Calculated properties

We ran r2SCAN with spin–orbit coupling on WCo2 [P63/mmc] and found that its mL(W) with spins along the c direction is -0.020 μB.
We ran r2SCAN with spin–orbit coupling on Cu2ZrSeS2 [C2/m] (remark: The undoped crystal's own electrons and holes change the coefficient by 10 μV/K or more up to 10¹⁸ per cm³ at 600 K and up to 10¹⁹ at 900 K, and the second set's often at heavier doping and lower temperature too. Those values hang on the gap, and on giving electrons and holes the same relaxation time. r2SCAN usually makes a gap too narrow. HSE06 gives these bands a gap of 1.23 eV) and found that its intrinsic S(300 K) along the σ_max axis is 171 uV/K, its intrinsic S(600 K) along the σ_max axis is -70 uV/K, its intrinsic thermopower along the second most conductive direction at 300 K is -220 uV/K and its intrinsic thermopower along the second most conductive direction at 900 K is 29 uV/K.
We ran r2SCAN with spin–orbit coupling on orthorhombic chromium platinum boride CrPtB [Cmcm] and found that its Cr orbital moment for magnetization along the b axis is 0.013 μB, its Pt orbital moment for magnetization along the b axis is 0.010 μB, its orbital moment of Cr for a-axis magnetisation is 0.032 μB and its orbital moment of Pt for a-axis magnetisation is 0.033 μB.
When Zn_{i} in trigonal magnesium zinc oxide Mg2ZnO3 [P-3m1] (growth conditions giving the lowest defect formation energy) is calculated with r2SCAN with HSE06 band edges (remark: further charges may be stable), the formation energy (charge +2, Fermi level at VBM) is -1.33 eV.
We ran DFT-r2SCAN on monoclinic BiGa2Al(BO3)4 [C2] and found that its polaron-renormalized hole effective mass is 6.0 m₀.
We ran r2SCAN with HSE06 band edges on AgZn on GaN(000-1) (remark: this method failed its lab check) and found that its n-SBH is 1.67 eV and its p-SBH is 1.48 eV.
When Ni2MnGa [I4/mmm] is calculated with r2SCAN with spin–orbit coupling, the mL(Mn) with spins along the c direction is 0.018 μB and the orbital moment of Mn for a-axis magnetisation is 0.016 μB.
When an orthorhombic BiInO3 (110)/orthorhombic Sr2In2O5 (100) junction is calculated with r2SCAN+rVV10 with HSE06 band edges, the ΔEc (film relative to the substrate) is 0.82 eV.
We ran DFT-r2SCAN on NaLa2OsO6 [P21/c] and found that its zz component of the Os electric-field-gradient tensor in its principal axis system is 2.53 ×10²¹ V/m², its ηQ(Os) is 0.52, its Os NQCC (absolute value) is 52.6 MHz and its highest nuclear quadrupole resonance frequency of osmium is 27.5 MHz.
When tetragonal Li2EuSiS4 [I-42m] is calculated with r2SCAN with spin–orbit coupling, the magnetocrystalline anisotropy constant is -0.54 MJ/m³ and the E_MCA is -0.54 meV per magnetic atom.
We ran r2SCAN with spin–orbit coupling on K3As [P63/mmc] (remark: The undoped crystal's own electrons and holes change the coefficient by 10 μV/K or more up to 10¹⁹ per cm³ at 600 K and up to 10²⁰ at 900 K, and the second set's often at heavier doping and lower temperature too. Those values, of which some even have their sign reversed, hang on the gap, and on giving electrons and holes the same relaxation time. r2SCAN usually makes a gap too narrow. HSE06 gives these bands a gap of 0.71 eV; The holes are so heavy that they may hop rather than move in bands, which the calculation assumes) and found that its Seebeck coefficient S of the undoped material at 300 K is -751 uV/K.
When N on O's site in amorphous In2O3 (mean over sites, Fermi level at the valence band's top, against N2 molecules and O2 molecules) is calculated with DFT-HSE06 (remark: this method failed its lab check; a learned potential made the glass), the defect formation energy (q = +1) is 2.98 eV, the defect formation energy (q = 0) is 4.92 eV and the defect formation energy (q = -1) is 6.47 eV.